Formula  Space group  Case  Functional  Remark  Result
NbSi2  P6222  W on Si's site  RPBE on r2SCAN geometries  not checked against measurements  defect formation energy of dissolved W, chemical potentials fixed by bulk W and bulk Si 2.57 eV
ScAl  Pm$\bar{3}$m  Na replacing Sc  r²SCAN  not checked against measurements  defect formation energy of dissolved Na, chemical potentials fixed by bulk Na and bulk Sc 1.51 eV
Ti<sub>5</sub>Si<sub>3</sub>  P6<sub>3</sub>/mcm, no. 193  Ge incorporated on the Ti sublattice (Ge<sub>Ti</sub>), the lowest of the inequivalent sites  RPBE on r2SCAN geometries  not checked against measurements  defect formation energy of dissolved Ge, chemical potentials fixed by bulk Ge and bulk Ti 2.09 eV
a-Na<sub>2</sub>Si<sub>2</sub>O<sub>5</sub>  -  one triplet O2 molecule, at one cell's lowest site, centred 2.8 Å from the nearest atom of the undisturbed glass, closest contact O to Na 2.62 Å  r2SCAN+rVV10  not checked against measurements; a learned potential made the glass; the search can miss sites where the gas takes an electron or reacts  energy of solution from the gas phase (negative if energetically favourable) -0.26 eV; ZPE correction to E<sub>sol</sub> 0.03 eV
Ru2Al3  I4/mmm  Y on Al's site, the lowest of the inequivalent sites  r²SCAN  not checked against measurements  defect formation energy of dissolved Y, chemical potentials fixed by bulk Y and bulk Al 1.60 eV
TaC  Fm-3m  Ir on Ta's site, rich limits set by the pure elements or spontaneous vacancies, ignoring other compounds  r²SCAN  not checked against measurements  dissolution energy of Ir from bulk Ir (Ta-rich) 3.49 eV; dissolution energy of Ir from bulk Ir (C-rich) 2.86 eV
RuAl  Pm-3m, no. 221  Rh incorporated on the Al sublattice (Rh<sub>Al</sub>)  r²SCAN  not checked against measurements  defect formation energy of dissolved Rh, chemical potentials fixed by bulk Rh and bulk Al 2.31 eV
IrSi  Pnma, no. 62  P interstitial (P<sub>i</sub>), most stable site, P taken from P2 gas  PBEsol on rescaled r2SCAN geometries  not checked against measurements; the lowest interstitial has a host atom off its site, which may take a high barrier to reach; in the undisturbed crystal it would dissolve less, bind to vacancies more strongly and perhaps move faster  solution energy without ZPE correction 0.95 eV; energy of solution corrected for zero-point vibrations using r2SCAN frequencies 0.99 eV
PtAl<sub>2</sub>  Fm-3m, no. 225  Na incorporated on the Al sublattice (Na<sub>Al</sub>)  RPBE on r2SCAN geometries  not checked against measurements  defect formation energy of dissolved Na, chemical potentials fixed by bulk Na and bulk Al 1.87 eV
Nb2N  P-31m  Sn on N's site, the lowest of the inequivalent sites, rich limits set by the pure elements or spontaneous vacancies, ignoring other compounds  RPBE on r2SCAN geometries  not checked against measurements  dissolution energy of Sn from bulk Sn (Nb-rich) 5.90 eV; dissolution energy of Sn from bulk Sn (N-rich) 8.34 eV
interstitial Ir in a-C:H (36 at.% H)  -  charge 0, mean over cells' lowest sites  r2SCAN+rVV10 on r2SCAN geometries  not checked against measurements; the glass is a bond-switching model; charge or spin leaves the guest in some cells  incorporation energy with respect to bulk Ir 1.96 eV; solution energy (atomic Ir reference) -5.62 eV
IrO<sub>2</sub>  P4<sub>2</sub>/mnm, no. 136  Si incorporated on the O sublattice (Si<sub>O</sub>), rich limits set by the pure elements or spontaneous vacancies, ignoring other compounds  RPBE on r2SCAN geometries  not checked against measurements  dissolution energy of Si from bulk Si (Ir-rich) 1.96 eV; dissolution energy of Si from bulk Si (O-rich) 2.87 eV